Computed values

RhSi (Pnma), Mn migration by the vacancy mechanism, on Rh's site, paired with a vacancy of Rh, axes b < a < c, rich limits set by the pure elements or spontaneous vacancies, ignoring other compounds | PBEsol on r2SCAN geometries (remark: the same calculation in r2SCAN missed its lab check; an upper bound; diffusion in real samples may be far faster) | activation energy of diffusion with equilibrium vacancies (Rh-rich): 5.58 eV | activation energy of diffusion with equilibrium vacancies (Si-rich): 3.81 eV
α-cristobalite SiO2(101) with 4.9 single silanols per nm², band of the O-H stretch of weakly hydrogen-bonded OH bonded to Si (the lower in wavenumber of 2 such; one mode per cell) at the reacting site after the step O-H* + BCl3 → O-BCl2* + HCl, 1.6 nm² cell | r2SCAN+rVV10 (remark: such values missed their lab check in r2SCAN+rVV10; the product may have lower forms; rough for a hydrogen-bonded group) | anharmonic wavenumber (Morse estimate): 3482 cm-1
gallium mononitride, (Mn(Ga)–F(N)) defect complex, charge +2, spin 2, about Cs symmetry, nucleus: F with 3 Ga at 2.17 to 2.22 Å and 1 Mn at 2.29 Å, part of the defect, 2.29 Å from the atom with the most spin | PBEsol on HSE06 geometries | net spin on the atom (in its Voronoi cell): 0.069 electrons
glassy ZrF4, ligand transfer F* + SiCl2(CH3)2 → Cl* + SiFCl(CH3)2, which hands Cl to a top Zr atom (originally bonded to 6 F), surface unit cell of 1.39 nm² | rev-vdW-DF2//r2SCAN+rVV10 (remark: r2SCAN+rVV10 missed its lab check on barriers; one site of one small amorphous model) | activation barrier (from the adsorbed state): 0.65 eV | transition-state energy (relative to the separated reactants): 0.23 eV | reverse barrier (from the adsorbed products): 0.86 eV | overall barrier (largest rise from any state to a later one, desorption included): 0.65 eV
reaction Rh(cod)(Cp)* → Rh(cyclo[CCH2CH2CHCHCH2CH2CH])(Cp)* + H* on Rh(211) precovered with 7.9 O per nm², 1.78 nm² cell, cod: 1,5-cyclooctadiene | rev-vdW-DF2 (remark: this method missed its lab check on clean surfaces' barriers; the surface itself rearranges; the layer rearranges into a higher form than its reference, and a lower one may exist; an adsorbate's ring lies on the surface, and has nearly left its metal; the barrier may be too high, as the path starts above the reactants' lowest state) | activation barrier from the adsorbed reactant: 0.93 eV
amorphous In-Ga-O with In:Ga = 1:5, In atom (with a share of the trapped electrons; neighbours O at 2.11, 2.13, 2.18, 2.42 and 2.43 Å; nearest metal Ga at 2.63 Å; 3.1 Å from the defect) at interstitial H (charge -1; as a hydroxyl; nearest metals Ga at 2.5 Å, Ga at 2.5 Å, Ga at 2.6 Å, Ga at 2.6 Å and Ga at 2.9 Å) | LAK on r2SCAN geometries (remark: such values missed their lab check, which had only other elements; a learned potential made the glass; metals trap two of the electrons, and in HSE06 such forms are almost never as stable as charge +1; includes a lasting rearrangement of the glass) | quadrupole coupling C_Q of ¹¹⁵In: 365 MHz | field-gradient asymmetry η: 0.57
the gas-phase dissociative electron attachment e⁻ + WCl3Br2 → WCl3Br + Br⁻ | CCSD(T)//ωB97X-D3(BJ) (remark: not checked against measurements; some of this molecule's thresholds have a large triples correction) | thermochemical threshold energy at 0 K: -1.19 eV
clean (001)-oriented monoclinic HfO2 surface, surface Hf atom (bonded to 6 O, and to Cl of the adsorbate; 1.1 Å below the adsorbate-free surface's top heavy atom; one of 2 alike) beside intact adsorbed SiCl4, adsorbed at an areal density of 0.95/nm² | PBEsol ΔSCF on r2SCAN+rVV10 geometries (remark: its lab check passed, but had no case like this; the surface is metastable, as it has a lower form; at best metastable, as a reacted form is lower; less sure for a transition metal in a compound) | core-level Hf 4f7/2 binding-energy shift (relative to the substrate's own line): 0.16 eV
free-standing single-layer hexagonal BN, one impact of a neutral 35 eV Ar atom, normal incidence on a 0 K slab, aimed 0.1 Å off the highest B, the path missing an B at the top by 0.10 Å and an N at the top by 1.38 Å, z measured downward from the host's highest atom, negative above it | r2SCAN molecular dynamics (remark: one trajectory, not a mean) | distance from the projectile to its nearest atom (at 1 fs): 3.47 Å | distance from the projectile to its nearest atom (at 6 fs): 2.82 Å | distance from the projectile to its nearest atom (at 11 fs): 2.18 Å | distance from the projectile to its nearest atom (at 16.3 fs): 1.57 Å | distance from the projectile to its nearest atom (at 21.1 fs): 1.31 Å | distance from the projectile to its nearest atom (at 24.5 fs): 1.52 Å
SiO2 (nitrided) on SiC (4H polytype, polar planes), C atom (bonded to 4 Si at 1.79 to 1.86 Å; 2.7 Å from the defect's centre; 1.6 Å into the 4H-SiC from the interface at the Si face (0001) of 4H-SiC) at interstitial H (charge 0; spin moment 1 μB; 1.1 Å into the amorphous SiO2 from the interface at the Si face (0001) of 4H-SiC) in a stack | r2SCAN ΔSCF on HSE06 geometries (remark: atoms' shifts narrowly missed their lab check; one small model of the interface; the mean of any spin-split line) | core-level C 1s binding-energy shift (relative to the same atom without the defect): 0.58 eV
sapphire (aluminum(III) oxide), point defect Si(Al), total spin moment of 1 μB in the 0 charge state and 0 μB in the -1 charge state, with a metastable structure in the -1 charge state | DFT-r2SCAN (remark: one charge is never the lowest (negative U)) | mass-weighted displacement ΔQ between the charge states (0/-1): 1.66 amu^½ Å | largest displacement of an atom between the charge states (0/-1): 0.17 Å
OH- and H-passivated Ge(100)-2×1 (one of each per dimer, OH lining one side of the row and H the other), surface O atom (bonded to H and Ge, and to In of the adsorbate; 1.1 Å below the adsorbate-free surface's top heavy atom) beside reacted InMe3 (split into C2H6In (on O) and CH3 (on Ge)), adsorbed at an areal density of 0.78/nm² | r2SCAN+rVV10 (remark: other products may be lower) | bond length O-H: 0.96 Å | bond length O-Ge: 2.12 Å | bond length O-In (to the adsorbate): 2.15 Å
surface reaction cyclo[CH(SiCl3)CHCHCHCH]* -> cyclo[CH(SiCl2)CHCHCHCH]* + Cl* on the (131) face of C54 TiSi2, Si/Ti-terminated, in the a < b < c setting | RPBE//rev-vdW-DF2 | activation barrier from the adsorbed reactant: 0.67 eV | energy of the transition state relative to the gas-phase reactant: 0.48 eV
reaction MoCp(CO)2(NO)* → Mo(cyclo[CCHCHCHCH])(CO)2(NO)* + H* on Mo(321) precovered with 10.8 NH per nm², 1.67 nm² surface supercell | RPBE//rev-vdW-DF2 (remark: the barrier may be far too high, as the path may not begin at the reactant's lowest pose; it binds differently on the clean surface) | energy of the transition state less that on the clean surface, both relative to the gas: 3.72 eV
Ga2O3 in the amorphous phase, Ga atom (bonded to 6 O at 1.86 to 2.21 Å), pristine, quenched model 5 | LAK on r2SCAN geometries (remark: such values missed their lab check; a learned potential made the glass) | quadrupole coupling C_Q of ⁷¹Ga: -18.1 MHz
β-trisilicon tetranitride (P6_3/m), (V(N)–Ti(Si)) defect complex, charge +3, on the N site with 3 Si at 1.73 Å, atom: N with 2 Si at 1.73 Å and 1 Ti at 1.86 Å, 1.9 Å from the defect | DFT-r2SCAN | Bader charge of N (ground state): -1.98 e | change in the Bader charge of N (from the perfect crystal): 0.33 e
the aqueous equilibrium [Ce(C2H7O7P2)(H2O)7]³⁺ ⇌ [Ce(C2H6O7P2)(H2O)7]²⁺ + H⁺, ligand, in any protonation state: 1-hydroxyethane-1,1-diphosphonate | ωB97M-V/SMD//B3LYP-D4 with no outer waters and a literature proton hydration energy (remark: this method missed its lab check; the method's mean absolute error on like measurements is 4.1 log units) | pKa at 25 °C: -8.9 | standard Gibbs energy of reaction at 25 °C: -50.8 kJ/mol
amorphous Al2O3 on amorphous InGaZnO4, Ga atom (bonded to 3 O at 1.88 to 2.10 Å and 1 Zn at 2.46 Å; 1.4 Å from the defect's centre; 2.7 Å into the amorphous InGaZnO4 from the interface) at an O vacancy (charge 0; 3.9 Å into the amorphous InGaZnO4 from the interface) in a stack | HSE06 ΔSCF (remark: atoms' shifts narrowly missed their lab check; one small model of the interface; includes a wider rearrangement of the stack) | core-level Ga 2p binding-energy shift (relative to the same atom without the defect): -1.08 eV
isolated molybdenum adatom on the (111) surface of gold subjected to 3% tensile biaxial strain | DFT-PBEsol (remark: the same calculation in r2SCAN+rVV10 missed its lab check on metal adatoms; the adatom is only metastable, as it can enter the surface; the adatom is metastable, as it's lower once it enters or rearranges the surface; functionals disagree on its spin) | adsorption energy from the free atom (negative if bound): -3.110 eV
amorphous Al2O3 on an amorphous In3GaZn2O8 substrate, O atom (bonded to 3 Al at 1.74 to 1.84 Å; 2.9 Å from the defect's centre; 1.6 Å into the amorphous Al2O3 from the interface) at an O vacancy with added 2 F (charge 0; 0.7 Å into the amorphous In3GaZn2O8 from the interface) in a stack | PBEsol ΔSCF on HSE06 geometries (remark: atoms' shifts narrowly missed their lab check; one small model of the interface) | core-level O 1s binding-energy shift (relative to the same atom without the defect): -0.55 eV | initial-state part of the O 1s shift (relative to the same atom without the defect): -0.60 eV | final-state (screening) part of the O 1s shift (relative to the same atom without the defect): 0.05 eV
reaction Ni(CO)* → Ni* + CO* on Si-terminated NiSi2(111) precovered with 15.6 Ni per nm², 1.15 nm² surface supercell | harmonic transition-state theory on r2SCAN+rVV10//rev-vdW-DF2 (remark: the same calculation in rev-vdW-DF2 missed its lab check on clean surfaces' barriers) | log10 of the forward rate constant in s⁻¹ (200 °C): 3.4 | log10 of the forward rate constant in s⁻¹ (300 °C): 4.9 | log10 of the forward rate constant in s⁻¹ (400 °C): 5.9 | log10 of the backward rate constant in s⁻¹ (300 °C, per site at unit coverages): 7.3
amorphous In-Zn-O with In:Zn = 1:1, O atom (bonded to 2 In and 1 Zn; 3.18 Å from the defect) at interstitial H (charge +1; as a hydroxyl; nearest metals In at 2.6 Å, Zn at 2.6 Å, In at 2.6 Å, In at 2.7 Å and In at 3.2 Å) | LAK on r2SCAN geometries (remark: such values missed their lab check; a learned potential made the glass) | quadrupole coupling C_Q of ¹⁷O: 4.75 MHz
IrCl3(ads) on CO-precovered Ir(111) with a CO areal density of 7.8 × 10^14 cm⁻², 1.03 nm² surface supercell | r2SCAN+rVV10//rev-vdW-DF2 (remark: the same calculation in rev-vdW-DF2 missed its lab check on clean surfaces; the layer rearranges into a higher form than its reference, and a lower one may exist; it may split as it lands) | change in adsorption energy from the clean surface (positive if weaker): 1.19 eV
amorphous In-Ga-Zn oxide (In:Ga:Zn = 2:1:3), In atom (with a share of the trapped electrons; neighbours O at 2.16, 2.18, 2.23 and 2.39 Å; nearest metal Zn at 2.67 Å; 2.56 Å from the defect) at an O vacancy holding one H (charge -1; as H on metal; the missing O was bonded to 3 In; nearest metals In at 2.1 Å, In at 2.6 Å, In at 2.6 Å, Ga at 2.6 Å and Ga at 3.1 Å) | DFT-r2SCAN (remark: a learned potential made the glass; the structure isn't a minimum in HSE06; it may ionize in a larger cell; metals trap two of the electrons, and in HSE06 such forms are almost never as stable as charge +1) | gain of s electrons in the atom's sphere (relative to the same atom without the defect): 0.15
cobalt metal (P6_3/mmc), alternating A- and B-type close-packed steps on the (0001) surface, stepped (0 1 -1 10) face without reconstruction, monolayer steps, 10.6 Å terrace width, two alternating step edges averaged | DFT-PBEsol (remark: the same calculation in r2SCAN+rVV10 missed its lab check) | step formation energy per period: 478 meV | step formation energy per length: 195.0 meV/Å
aqueous cleavage of the Ge-Ge bond of Ge(OGeH3)(GeH3)2-GeH3 (a cluster model of germanium under its native oxide) by water, in neat water with 3 additional explicit waters, associative route | ωB97M-V/SMD//B3LYP-D4 (remark: this method missed its lab check; the change with temperature is unreliable; ωB97M-V's barriers for Ge and SiGe are far above those from measured etch rates) | Gibbs energy barrier at 80 °C (largest rise from the reactants or any minimum reached first): 152.5 kJ/mol | log10 of the Eyring rate per bond in s⁻¹ (80 °C, in pure water): -9.7 | Gibbs energy barrier at 160 °C (largest rise from the reactants or any minimum reached first): 167.4 kJ/mol | log10 of the Eyring rate per bond in s⁻¹ (160 °C, in pure water): -7.2
the reaction Ru(chd)(CO)3* → Ru(CO)3* + chd* on Al-terminated RuAl(100) precovered with 1.2 chd per nm², 1.61 nm² cell, chd: 1,3-cyclohexadiene | harmonic transition-state theory on rev-vdW-DF2 (remark: this method missed its lab check on clean surfaces' barriers; a lower path may have been missed; any barrier to entering the layer is left out; DFT didn't follow the whole path; may be too fast, as any rise to the separated fragments isn't counted) | log10 of the reaction probability per collision from the gas (300 °C, if the layer doesn't block it): -0.2
bare (0001)-oriented Ru, band of the C-H stretch of CH bonded to two C and Ru (the lower in wavenumber of 2 such; 2 modes per cell) at the reacting site after the step aniline → NHPh* + H* (aniline dissociates at a bond to H), 1.0 nm² supercell | DFT-PBEsol (remark: not checked against measurements; the product may have lower forms) | infrared intensity (per cell, field normal to the surface): 0.2 km/mol
Ta4N3 (I4/mmm), interstitial Ga, vacancy-ordered rock-salt structure | DFT-r2SCAN | Bader charge of Ga: -1.03 e | magnetic moment of Ga: 0 μB | relaxation volume: 14.2 Å³ | shortest Ga-Ta distance: 2.35 Å
RuSi (Pm-3m), Ca migration by the vacancy mechanism, on Ru's site, paired with a vacancy of Ru, rich limits set by the pure elements or spontaneous vacancies, ignoring other compounds | PBEsol on r2SCAN geometries (remark: the same calculation in r2SCAN missed its lab check; may not be converged with the cell's size; an upper bound; diffusion in real samples may be far faster) | activation energy of diffusion with equilibrium vacancies (Ru-rich): 4.73 eV | activation energy of diffusion with equilibrium vacancies (Si-rich): 3.81 eV
rutile germanium(IV) oxide (P4_2/mnm), point defect Ga(Ge), overall spin moment 1 μB when the defect charge is 0, 0 μB when it is -1 | DFT-HSE06 (remark: such barriers missed their lab check, and real ones can be far lower) | classical capture barrier from the configuration-coordinate curves (electron capture at charge 0): 0.87 eV
non-crystalline In–Ga–Zn oxide with [In]:[Ga]:[Zn] = 2:1:2, Zn atom (bonded to 5 O; 2.63 Å from the defect) at interstitial H (charge -1; as a hydroxyl; nearest metals In at 2.6 Å, Zn at 2.6 Å, Zn at 2.6 Å, In at 2.7 Å and In at 2.8 Å) | DFT-r2SCAN (remark: such values missed their lab check; a learned potential made the glass; it may ionize in a larger cell; metals trap two of the electrons, and in HSE06 such forms are almost never as stable as charge +1) | quadrupole coupling C_Q of ⁶⁷Zn: 14.0 MHz | field-gradient asymmetry η: 0.83